Calculations on In5N2P2Sb [I-4m2] with r2SCAN meta-GGA (remark: doubtful: it includes the strain energy of another functional's geometry) yield a formation enthalpy of -0.03 eV/atom. With HSE06 hybrid DFT, we obtain for a (0001)-oriented Ag₂Al₂Cu surface [R3̄m, #166] (10.7 Å film) (remark: doubtful: it includes the strain energy of another functional's geometry) a γ_surf of 0.95 J/m². Calculations on IrRh6Zn [P4/mmm] with DFT (PBEsol) yield a density of states within about 0.4 eV of the Fermi energy of 1.047 states/eV per atom. With optPBE-vdW, we obtain for the (010) surface of Ag2ZnIn2S5 [Cm] (4.0 Å film) a CBM depth below vacuum of 4.32 eV. With HISS+SOC, we obtain for the (110) surface of Y2SbTe [P4/mmm] (18.3 Å film) a theoretical electronic band gap of 0.00 eV. Calculations on a (110)-oriented AgSr₅Zn₄ surface [P4/mmm, #123] (10.7 Å film) with HSE06 hybrid DFT (remark: doubtful: it includes the strain energy of another functional's geometry) yield a γ_surf of 0.51 J/m². Calculations on GaHf₃Mn₂Sb₂Zr [Amm2, #38] with HSE06 hybrid DFT (remark: not the ground state) yield a theoretical electronic band gap of 0.00 eV. With LDA+SOC, we obtain for CrRh₅ [P6̄2m, #189] a density of states within about 0.2 eV of the Fermi energy of 1.166 states/eV per atom. With DFT (PBEsol), we obtain for a neutral Ba vacancy (site 1 of 2) in Ba3YHf2O9 [P-3m1] (30-atom cell, from the pure elements) an energy of formation of 9.16 eV. With HSE06 hybrid DFT, we obtain for a (010)-oriented Ca₂GaPd₂ surface [C2/c, #15] (8.5 Å film) (remark: doubtful: it includes the strain energy of another functional's geometry) a γ_surf of 1.01 J/m². With DFT (PBEsol), we obtain for a (101)-oriented AgAl₃Mn₂ surface [P4/mmm, #123] (10.7 Å film) a density of states within about 0.2 eV of the Fermi energy of 0.572 states/eV per atom, a spin polarization ratio near the Fermi energy of -20.18 % and a largest atomic spin magnetic moment of 3.191 Bohr magnetons. Calculations on a neutral aluminum monovacancy (V_{Al}) (12-fold site) in Al₁₆Ni₇Ti₆ [Fm3̄m, #225] (29-atom cell) with DFT-LDA yield a density of states within about 0.4 eV of the Fermi energy of 0.495 states/eV per atom. With rev-vdW-DF2, we obtain for substitutional cobalt (Co_{C}) (site 1 of 2) in graphite (C) [P6₃/mmc, #194] (6.25% Co) a theoretical energy separation between the highest filled and lowest empty states of 0.000 eV. Calculations on the (10-10) surface of Hf6AuAs2 [P-62m] (19.3 Å film) with rev-vdW-DF2 yield an E_vac − E_F of 4.08 eV. With MACE-MPA-0 (machine-learned potential), we obtain for a neutral selenium monovacancy (V_{Se}) in Pt₂SSe [P4̄m2, #115] (32-atom cell, from the pure elements) an energy of formation of 3.39 eV. Calculations on phosphorus incorporated on the nitrogen sublattice (P_{N}) (3-fold site) in BaClN₃ [P2₁/m, #11] (1 in 18) with DD-PBE0 yield a theoretical widest band gap in the vicinity of the Fermi level of 4.950 eV and a theoretical energy separation between the highest filled and lowest empty states of 4.950 eV. With DFT (PBEsol), we obtain for the (11-20) surface of SrNiCuSi [P-6m2] (6.1 Å film) a density of states within about 0.2 eV of the Fermi energy of 0.816 states/eV per atom. With HSE12, we obtain for a (112̄0)-oriented CaRh₄Sn₂Y surface [P6̄m2, #187] (4.4 Å film) (remark: doubtful) an E_vac − E_F of 3.62 eV. With DFT (PBEsol), we obtain for Br₃InSn [R3c, #161] a lattice parameter a of 7.963 Å, a cell parameter along the c axis of 19.71 Å, a crystal density of 4.355 g/cc, an average distance from each atom to its closest neighbor of 2.938 Å and a shortest interatomic distance of 2.864 Å. Calculations on the (010) surface of Cs4PtO4 [C2/m] (13.2 Å film) with DFT-LDA (remark: doubtful: it includes the strain energy of another functional's geometry) yield a γ_surf of 0.58 J/m². Calculations on zinc incorporated on the silver sublattice (Zn_{Ag}) in AgPdY₂ [Fm3̄m, #225] (1 in 8) with r2SCAN meta-GGA yield an energy of substitution of -0.10 eV. With HSE12, we obtain for a two-dimensional (2D) nanosheet of Se₁₀SnZr₄ a CBM depth below vacuum of 5.22 eV. With r2SCAN meta-GGA, we obtain for a neutral Rh-on-Pd antisite in RhPdCuAl [F-43m] (32-atom cell) a mean radial shift ⟨Δr⟩ of the defect's first neighbours (negative if inward) of -0.021 Å and a displacement d_max of the most displaced host atom of 0.036 Å. With MS-PBEl, we obtain for iridium incorporated on the tantalum sublattice (Ir_{Ta}) in D022 Pd₃Ta (1 in 9) (remark: doubtful: it includes the strain energy of another functional's geometry) an energy of substitution of 2.46 eV.